First-principles data

RbAlMo2O8 in P-3m1 | r²SCAN shifted to the HSE06 gap | direct-transition absorption onset at α = 1 × 10⁴ cm⁻¹: 5.56 eV | calculated optical absorption onset relative to E_g: 0.13 eV | direct-transition absorption onset at α = 10 × 10⁴ cm⁻¹: 5.69 eV | direct optical absorption coefficient α at λ = 589 nm: 0.00 per μm | ideal solar cell efficiency for a 0.5 μm thick absorber with direct absorption only: 0.0 %
scandium titanium oxide Sc4Ti3O12 in No. 2 | r²SCAN shifted to the HSE06 gap | direct-transition absorption onset at α = 1 × 10⁴ cm⁻¹: 4.63 eV | calculated optical absorption onset relative to E_g: 0.10 eV | direct-transition absorption onset at α = 10 × 10⁴ cm⁻¹: 4.85 eV | direct optical absorption coefficient α at λ = 589 nm: 0.00 per μm | ideal solar cell efficiency for a 0.5 μm thick absorber with direct absorption only: 0.0 %
lanthanum copper oxide LaCuO2 in No. 194 | r²SCAN shifted to the HSE06 gap | direct-transition absorption onset at α = 1 × 10⁴ cm⁻¹: 3.98 eV | calculated optical absorption onset relative to E_g: 0.17 eV | direct-transition absorption onset at α = 10 × 10⁴ cm⁻¹: 4.17 eV | direct optical absorption coefficient α at λ = 589 nm: 0.00 per μm | ideal solar cell efficiency for a 0.5 μm thick absorber with direct absorption only: 0.0 %
double perovskite TaScCa2O6 | r²SCAN shifted to the HSE06 gap | direct-transition absorption onset at α = 1 × 10⁴ cm⁻¹: 5.56 eV | calculated optical absorption onset relative to E_g: 0.10 eV | direct-transition absorption onset at α = 10 × 10⁴ cm⁻¹: 5.77 eV | direct optical absorption coefficient α at λ = 589 nm: 0.00 per μm | ideal solar cell efficiency for a 0.5 μm thick absorber with direct absorption only: 0.0 %